Simulation summary

[r2SCAN-L] Al2Ga12CN13 (C2, #5) (remark: doubtful: the moment doesn't fit the electron count, so bands are partly filled on this k-mesh): largest spin moment on one atom = 0.224 μB
[DFT (PBEsol)] Y3CeS6 (010) surface (P21/m, #11), thickness t = 3.9 Å: largest spin moment on one atom = 0.908 μB
[DFT (PBEsol)] CrRbI3 (100) surface (C2/m, #12), thickness t = 20.4 Å: largest spin moment on one atom = 3.731 μB
[optB88-vdW] Mn2CoAl (F-43m) (remark: doubtful: the moment doesn't fit the electron count, so bands are partly filled on this k-mesh): largest spin moment on one atom = 2.846 μB
[r2SCAN meta-GGA] iron(II) tantalate (010) surface (C2/m, #12), thickness t = 5.6 Å: largest spin moment on one atom = 3.538 μB
[r2SCAN+rVV10] β-nickel(II) pyrophosphate (remark: not the ground state): largest spin moment on one atom = 1.738 μB
[DFT-LDA] VMgO3 (Cmcm, #63): largest spin moment on one atom = 1.102 μB
[DFT (PBEsol)] CrAsTe (P213): largest spin moment on one atom = 2.873 μB, Poisson's ratio (Hill average) = 0.249, longitudinal speed of sound in a polycrystal = 4.816 km/s, transverse speed of sound in a polycrystal = 2.783 km/s, elastic Debye temperature = 335.7 K